First-principles data

Task: estimate the transition-state theory on r²SCAN+rVV10 (no better than guessing on published processes) result for the initial uptake of bis(ethylbenzene)molybdenum with no inhibitor on bare Mo(110) versus bare a-HfO2 (precursor at 10 Pa) (remark: this method missed its lab check on sticking probabilities; first steps on ideal surfaces, not a film's selectivity; one patch of a glass that a learned potential made; the limits are for a further step that takes 1 s or no time; this approach missed its lab check on selectivity; uptake on Mo(110) may be too high; uptake on bare HfO2 is rough).
Answer: lower limit of the log₁₀ uptake-rate ratio, Mo(110) to bare HfO2, at 150 °C 0.0 and upper limit of log10 of the uptake rate on Mo(110) over that on bare HfO2 at 150 °C 8.8